First-principles data

Crystal; System; Method; Result
α-quartz SiO₂; N–Sn complex (N_O–Sn_Si), q = -1, point group C1; r2SCAN meta-GGA; "N–Si bond length at the defect 1.639 Å; total magnetic moment (spin contribution) 0 Bohr magnetons"
β-Si3N4(0001) with 6.0 Cl and 6.0 NH per nm²; "surface N atom (bonded to 3 Si; 3.2 Å below the surface's top heavy atom; one of 12 alike)"; r2SCAN+rVV10; bond distance R(N–Si) 1.73 Å